| Crystal | Space group | System | Theory | Remark | Result |
|---|---|---|---|---|---|
| monoclinic SnSi3CGe3 | Pm, no. 6 | Bi_Ge defect (site 3 of 6), substituted fraction x = 1/12 | PBEsol | - | density of states within about 0.4 eV of the Fermi energy 0.121 states/eV per atom |
| trigonal calcium manganese iodide CaMn2I6 | P-31m, no. 162 | S_I defect, substituted fraction x = 1/18 | r2SCAN+rVV10 | - | total magnetization of the cell 29 μ_B; max. atomic spin moment m_s 4.634 μ_B |
| tetragonal hafnium zirconium niobium silicide HfZrNb2Si2 | I4mm, no. 107 | - | r2SCAN+SOC | - | density of states within about 0.4 eV of the Fermi energy 0.467 states/eV per atom |
| CdAlSbSe | R3m | (11-20) surface, 15.2 Å film | HSE06 | - | EA 3.83 eV |
| trigonal intermetallic La4Au2Ag3 (10-10) | P-3m1, no. 164 | 8.8 Å thick film | BLYP | doubtful: it includes the strain energy of another functional's geometry | specific surface energy 0.73 J/m2 |
| rhombohedral magnesium aluminum oxide MgAl10O16 | R3m, no. 160 | F_O defect (site 1 of 8), substituted fraction x = 1/16 | SCAN | - | computed width of the largest electronic gap close to E_F 4.203 eV; computed energy separation between the highest filled and lowest empty states 0.000 eV |
| Nb2Cu | - | (001) film, about 9 Å thick, with Zr for the outermost Nb | r²SCAN | - | density of states within about 0.2 eV of the Fermi energy 0.947 states/eV per atom |
| tetragonal molybdenum boride Mo3B2 | P4/mbm, no. 127 | Ge_Mo defect (6-fold site), 16.7% Ge-doped | WC | - | density of states within about 0.4 eV of the Fermi energy 0.487 states/eV per atom |
| Hf2WSi3C6 | P3m1 | Ga substituting for Si (site 2 of 3), 1 in 9 | r²SCAN | - | a 3.288 Å; lattice parameter c 16.28 Å; average distance from the impurity site to the 4 nearest atoms 2.113 Å; relative change in volume per atom 1.061 % |
| TaW2Mo | Fm-3m | (110) surface, 9.0 Å film | AM05 | - | work function Φ 4.35 eV |
| monoclinic hafnium zirconium titanium nitride HfZr5TiN7 | Cm, no. 8 | P_N defect (site 2 of 7), substituted fraction x = 1/21 | r2SCAN+SOC | doubtful: it includes the strain energy of another functional's geometry | energy of substitution 2.63 eV |
| monoclinic Bi2S3O12 | C2/c, no. 15 | - | HSE06 | - | computed width of the largest electronic gap close to E_F 6.027 eV; computed energy separation between the highest filled and lowest empty states 6.027 eV |
| orthorhombic intermetallic Ba3LaSr4Zn2 | Amm2, no. 38 | - | r²SCAN | - | density of states within about 0.4 eV of the Fermi energy 1.129 states/eV per atom; E_mix (ref. Ba2Sr2Zn and La2Sr2Zn, both I4/mmm) 15.47 meV/atom |
| rhombohedral intermetallic Sr3CaPt2Pd | R3m, no. 160 | - | LDA | - | density of states within about 0.4 eV of the Fermi energy 0.337 states/eV per atom |
| hexagonal yttrium nickel gallium silicide Y3NiGa3Si2 (10-10) | P-62m, no. 189 | 11.8 Å thick film | r2SCAN+rVV10 | - | specific surface energy 1.27 J/m2 |
| hexagonal CuLa3GeS7 | P63, no. 173 | Bi_S defect (site 2 of 3), substituted fraction x = 1/14 | r²SCAN | - | a 10.48 Å; lattice parameter c 6.033 Å; d_avg (doped site to nearest atom) 2.582 Å; relative change in volume per atom 3.757 % |
| full-Heusler Pd2MgSb (110) | - | 4.6 Å thick film | HSE06 | - | density of states within about 0.2 eV of the Fermi energy 0.364 states/eV per atom |
| cubic intermetallic TiIrCuAl (110) | F-43m, no. 216 | 10.7 Å thick film | LDA | - | density of states within about 0.2 eV of the Fermi energy 0.722 states/eV per atom |
| hexagonal titanium aluminum phosphide Ti6Al2P | P-62m, no. 189 | V_Ti⁰ defect (14-fold site), 54-atom cell, μ_i = μ_i(pure element) | MS0 | doubtful: it includes the strain energy of another functional's geometry | E_form 2.79 eV |
| monoclinic zirconium titanium palladium silicide ZrTi2PdSi4 | Pm, no. 6 | Ge_Si defect (next to 2 Pd, 2 Si and 4 Ti), 25% Ge-doped | r²SCAN | - | a 5.193 Å; lattice parameter b 3.709 Å; lattice parameter c 6.687 Å; average distance from the impurity site to the 8 nearest atoms 2.691 Å; relative change in volume per atom 2.902 % |
| In2AlPSb2 | I-4m2 | - | r2SCAN+rVV10 | - | computed width of the largest electronic gap close to E_F 0.653 eV; computed energy separation between the highest filled and lowest empty states 0.653 eV |
| orthorhombic intermetallic Y3CuPd3Ga4 | Imm2, no. 44 | - | PET-MAD-S 1.6 (machine-learned potential) | - | transverse wave speed c_T in a polycrystalline solid 2.067 km/s; Debye temperature Θ_D from the average sound velocity 261.0 K |
| orthorhombic IrGeP (010) | Pmn21, no. 31 | 10.8 Å thick film | HSE06 | - | specific surface energy 2.37 J/m2 |
| trigonal barium strontium tantalum oxide Ba3SrTa2O9 | P-3m1, no. 164 | Ir_Ta defect, substituted fraction x = 1/4 | r²SCAN | - | total magnetization of the cell 2 μ_B |
| monoclinic intermetallic MoAl4 | Cm, no. 8 | - | PBEsol | - | V/N 15.9 Å³ per atom |
| triclinic Nb2Ti5C6N | P1, no. 1 | N_C⁰ defect (site 4 of 6), 28-atom cell, μ_i = μ_i(pure element) | PBEsol | - | E_form -1.75 eV |
| VW4Si10 | Fmmm | (010) surface, 7.8 Å film | HISS | - | work function Φ 4.66 eV |
| cubic intermetallic VCo3 | Pm-3m, no. 221 | Cr_V defect, substituted fraction x = 1/8 | BLYP | - | density of states within about 0.4 eV of the Fermi energy 1.003 states/eV per atom |
| orthorhombic intermetallic Ir4Cu3Ni | Fmm2, no. 42 | - | PET-OMat-S (machine-learned potential) | - | transverse wave speed c_T in a polycrystalline solid 2.317 km/s; Debye temperature Θ_D from the average sound velocity 326.6 K |
| CuPbF6 | P-1 | Ga substituting for Cu, 1 in 4 | r²SCAN | - | a 5.249 Å; lattice parameter b 5.215 Å; lattice parameter c 5.621 Å; average distance from the impurity site to the 6 nearest atoms 1.897 Å; relative change in volume per atom 2.286 % |
| Y3TaO7 | Cmcm | Hf substituting for Y (8-fold site), 1 in 12 | PBEsol | - | total magnetization of the cell 1 μ_B; max. atomic spin moment m_s 0.253 μ_B |
| tetragonal strontium ruthenium oxide Sr2Ru2O7 | I41/amd, no. 141 | Cl_O defect (next to 4 Sr), substituted fraction x = 1/28 | r²SCAN | doubtful | energy of substitution 1.42 eV |